Simulation summary

* RbLiCrO4 (P31c), F substituting for O (5-fold site), 12.5% F: HSE06 net spin magnetisation per cell 1 μ_B
* Ta2VO6 (P42/mnm), In substituting for V, 1 in 4: GAM (remark: not the ground state; doubtful: the moment doesn't fit the electron count, so bands are partly filled on this k-mesh) net spin magnetisation per cell 9.649 μ_B, maximum spin magnetic moment on a single atom 2.511 μ_B
* NbVO5 (Pnma), Zr at the Nb position (Zr_Nb), substituted fraction x = 1/4: r²SCAN+rVV10 (remark: doubtful) net spin magnetisation per cell 0.999 μ_B
* Mo3VTe8 (Pmm2), neutral interstitial vanadium, 24-atom supercell: HSE12 (remark: doubtful) net spin magnetisation per cell 1.024 μ_B, maximum spin magnetic moment on a single atom 1.920 μ_B
* Cr3GaHfSe8 (R3m), neutral Se vacancy (V_Se) (next to 3 Cr), 26-atom supercell: r²SCAN+rVV10 (remark: doubtful: the moment doesn't fit the electron count, so bands are partly filled on this k-mesh) net spin magnetisation per cell 19.86 μ_B, maximum spin magnetic moment on a single atom 3.422 μ_B
* TlBi2Cl7 (P-1), neutral Cl vacancy (V_Cl) (site 2 of 7), 40-atom supercell: PBEsol net spin magnetisation per cell 1 μ_B, maximum spin magnetic moment on a single atom 0.352 μ_B
* W5CrN6 (P3m1), neutral W vacancy (site 5 of 5), 48-atom cell: HISS (remark: doubtful) net spin magnetisation per cell 9.007 μ_B
* cubic pyrochlore calcium pyrotantalate, P at the O position (P_O) (next to 2 Ta), substituted fraction x = 1/28: LDA net spin magnetisation per cell 0.999 μ_B, maximum spin magnetic moment on a single atom 0.278 μ_B
* VMoO5 (vanadyl molybdate) (P4/n), Hf at the Mo position (Hf_Mo), substituted fraction x = 1/4: HSE06 (remark: doubtful: a missing or small moment may come from starting with too little spin, or none) net spin magnetisation per cell 0.000 μ_B, maximum spin magnetic moment on a single atom 0.000 μ_B
* ordered AlAs0.5Sb0.5 (P3m1), neutral As vacancy (V_As) (site 1 of 2), 32-atom supercell: r²SCAN (remark: doubtful: the moment doesn't fit the electron count, so bands are partly filled on this k-mesh) net spin magnetisation per cell 0.778 μ_B, maximum spin magnetic moment on a single atom 0.083 μ_B
* KAgZrF6 (P312), neutral K interstitial, 27-atom cell: OFR2 net spin magnetisation per cell 1 μ_B, maximum spin magnetic moment on a single atom 0.201 μ_B
* MgMnBi2S4Cl2 (C2/m), neutral H interstitial, 30-atom cell: r²SCAN (remark: not the ground state) net spin magnetisation per cell 14 μ_B, maximum spin magnetic moment on a single atom 4.438 μ_B
* LaInF6 (Fm-3m), neutral interstitial La (La_i), 32-atom supercell: PBEsol (remark: doubtful: the moment doesn't fit the electron count, so bands are partly filled on this k-mesh) net spin magnetisation per cell 0.556 μ_B, maximum spin magnetic moment on a single atom 0.033 μ_B
* ilmenite-type zinc metasilicate, Pt at the Zn position (Pt_Zn), 7.14% Pt substitution: r²SCAN+rVV10 net spin magnetisation per cell 2 μ_B, maximum spin magnetic moment on a single atom 1.274 μ_B
* BaNb2O6 (Pbam), Re substituting for Nb, 1 in 8: r²SCAN net spin magnetisation per cell 2 μ_B
* monoclinic diarsenic triselenide (P21/c), Bi at the Se position (Bi_Se) (site 2 of 3), substituted fraction x = 1/24: rVV10 net spin magnetisation per cell 1 μ_B, maximum spin magnetic moment on a single atom 0.268 μ_B
* Ba2ZnO3 (C2/c), Na at the Ba position (Na_Ba) (site 2 of 2), substituted fraction x = 1/8: r²SCAN+rVV10 net spin magnetisation per cell 1 μ_B, maximum spin magnetic moment on a single atom 0.155 μ_B
* Ti2FePtSb2 (Fdd2), Si at the Sb position (Si_Sb), substituted fraction x = 1/8: r²SCAN net spin magnetisation per cell 1 μ_B, maximum spin magnetic moment on a single atom 1.545 μ_B
* GdAlO3 (Imma), neutral Gd vacancy, 40-atom cell: r²SCAN (remark: doubtful) net spin magnetisation per cell 46 μ_B, maximum spin magnetic moment on a single atom 6.928 μ_B
* Tl2SnTe5 (Fmmm), Sb substituting for Te (4-fold site), 1 in 20: LDA (remark: doubtful: the moment doesn't fit the electron count, so bands are partly filled on this k-mesh) net spin magnetisation per cell 0.554 μ_B, maximum spin magnetic moment on a single atom 0.230 μ_B
* Cs2PuO2Cl4 (C2/m), N substituting for O, 25% N: HLE17 net spin magnetisation per cell 4.999 μ_B, maximum spin magnetic moment on a single atom 3.547 μ_B
* Ruddlesden-Popper Ba2ZrO4, Lu at the Ba position (Lu_Ba), substituted fraction x = 1/10: PBEsol (remark: doubtful) net spin magnetisation per cell 0.101 μ_B, maximum spin magnetic moment on a single atom 0.008 μ_B
* AgBC4N4 (silver tetracyanoborate) (P-43m), Al at the C position (Al_C), substituted fraction x = 1/16: r²SCAN net spin magnetisation per cell 1 μ_B, maximum spin magnetic moment on a single atom 0.306 μ_B
* RbK2Bi (Fm-3m), Sr at the Rb position (Sr_Rb), substituted fraction x = 1/8: r²SCAN (remark: doubtful: the moment doesn't fit the electron count, so bands are partly filled on this k-mesh) net spin magnetisation per cell 0.750 μ_B, maximum spin magnetic moment on a single atom 0.045 μ_B